Calculated properties

formula; space group; case; method; remark; result
HfZrZn2Ga4; I4/mmm; -; optB88-vdW; -; mean density of states in a window of roughly ±0.4 eV centred on E_F 0.272 states/eV per atom
MgHf4Zn; #123; (101) surface, 12.2 Å thick film; r²SCAN+rVV10; -; E_vac − E_F 3.4 eV
HfZrVN3; Imm2; -; r2SCAN; -; volume per atom 11 A^3/atom
Sr6S5Se; #12; (010) surface, 19.1 Å thick film; r2SCAN; -; conduction band minimum below the vacuum level 1.7 eV
HfTi2VSe8; #10; -; PBEsol; -; "mean density of states in a window of roughly ±0.4 eV centred on E_F 0.428 states/eV per atom; spin polarization around the Fermi energy 50.57 %; maximum local spin moment 1.541 μB"
HfTiIr4Zn2; #123; -; r²SCAN+SOC; doubtful; mean density of states in a window of roughly ±0.4 eV centred on E_F 0.191 states/eV per atom
Fe2NiGa; P4/mmm; neutral Fe-on-Ga antisite, 32-atom cell; GAM; -; "mean density of states in a window of roughly ±0.4 eV centred on E_F 0.758 states/eV per atom; spin polarization around the Fermi energy -60.84 %; net magnetic moment of the simulation cell (spin only) 46.67 μB; maximum local spin moment 2.857 μB"
GdVO4; -; (100) film, about 7 Å thick; HISS; -; maximum local spin moment 6.924 μB
NbPo2H; #160; ultrathin sheet, 2 layers thick; HSE06+D3; -; energy of cleavage 0.4 J/m²
SnGe3S2Te2; #8; -; PBEsol; -; "a 7.242 Å; cell parameter along the b axis 4.055 Å; lattice constant c 13.38 Å; density ρ 5.660 g/cm^3; avg. NN distance r_NN 2.648 Å; avg. distance from S to its 6 NNs 2.808 Å"
Hf4BiAsP2; P-6m2; -; SG4; -; mean density of states in a window of roughly ±0.2 eV centred on E_F 0.218 states/eV per atom
Ag2TcI6; #148; ultrathin sheet, 2 layers thick; rev-vdW-DF2; -; calculated bandgap 0.0 eV